r²SCAN run on TlZn₈Co₁₅S₃₂ in #12, NSP calculation finished: atomic volume = 16.1 Å^3/atom
r²SCAN run on GeSi in I-4m2 finished: net magnetic moment μ = 0.00 Bohr magnetons per atom
r²SCAN+U run on titanite-type MnSi₂O₅ finished: enthalpy of formation = -2.79 eV atom⁻¹
HSE run on BaSr₃Te₂Se₂ in #166 finished: calculated bandgap energy = 2.41 eV